DFT results

formula & symmetry & system & theory & result & measured \\
\hline
Fe2In3VO9 & P63mc & - & r2SCAN+U & volumetric mass density 6.08 g/cm^3; energy above the convex hull of competing phases 44 meV atom⁻¹ & - \\
BaMgPF & P4/nmm & - & r2SCAN & volumetric mass density 3.96 g/cm^3; E_coh per atom 4.31 eV per atom & - \\
NiInO3 & R3 & - & r2SCAN+U & volumetric mass density 6.79 g/cm^3; energy above the convex hull of competing phases 122 meV atom⁻¹ & - \\
ZrAg4As3 & Pm & - & r2SCAN+rVV10 & volumetric mass density 8.43 g/cm^3; energy above the convex hull of competing phases 54 meV atom⁻¹; E_coh per atom 3.80 eV per atom; density of states at the Fermi energy 0.22 per eV per atom & - \\
Cr5B & I4/mmm & - & r2SCAN & volumetric mass density 6.22 g/cm^3; energy above the convex hull of competing phases 284 meV atom⁻¹; E_coh per atom 3.80 eV per atom; density of states at the Fermi energy 0.20 per eV per atom & - \\
SrPtSe2 & C2/m & - & r2SCAN & volumetric mass density 6.87 g/cm^3; energy above the convex hull of competing phases 234 meV atom⁻¹; E_coh per atom 4.28 eV per atom & - \\
ZnAl2Si2 & P3 & - & r2SCAN & volumetric mass density 3.33 g/cm^3; energy above the convex hull of competing phases 72 meV atom⁻¹; E_coh per atom 3.53 eV per atom; density of states at the Fermi energy 0.23 per eV per atom & - \\
NiHf2N2 & I4/mmm & - & r2SCAN & volumetric mass density 12.62 g/cm^3; E_coh per atom 6.95 eV per atom; density of states at the Fermi energy 0.332 per eV per atom & - \\
PtSi2P4 & P2/m & - & r2SCAN+rVV10 & volumetric mass density 4.71 g/cm^3; energy above the convex hull of competing phases 48 meV atom⁻¹; E_coh per atom 4.67 eV per atom & - \\
Ba2CrMn3P4 & P42/mcm & - & r2SCAN & volumetric mass density 4.85 g/cm^3; energy above the convex hull of competing phases 11 meV atom⁻¹; E_coh per atom 4.07 eV per atom; density of states at the Fermi energy 0.25 per eV per atom & - \\
Ga2S3 & Cmc21 & spin polarisation off & r2SCAN+rVV10 & volumetric mass density 3.63 g/cm^3; E_coh per atom 3.86 eV per atom & Ga2S3 (Cc): density 3.65 g/cm³ (298 K), cohesive energy 3.92 eV per atom (heats of formation) \\
In2MoN2 & P63/mmc & - & r2SCAN & volumetric mass density 7.52 g/cm^3; E_coh per atom 4.23 eV per atom; density of states at the Fermi energy 0.242 per eV per atom & - \\
Cu2PtRuO5 & P2/m & - & r2SCAN & volumetric mass density 8.33 g/cm^3; energy above the convex hull of competing phases 62 meV atom⁻¹; density of states at the Fermi energy 0.26 per eV per atom & - \\
Nb3N2 & P63/mcm & - & r2SCAN & volumetric mass density 8.17 g/cm^3; energy above the convex hull of competing phases 221 meV atom⁻¹; E_coh per atom 6.72 eV per atom; density of states at the Fermi energy 0.73 per eV per atom & - \\
LaVS4 & P21/c & - & r2SCAN+rVV10 & volumetric mass density 3.74 g/cm^3; energy above the convex hull of competing phases 118 meV atom⁻¹; E_coh per atom 5.08 eV per atom & - \\
Rb2LiNbO4 & Cmc21 & - & r2SCAN & volumetric mass density 3.75 g/cm^3; energy above the convex hull of competing phases 8 meV atom⁻¹; E_coh per atom 5.04 eV per atom & - \\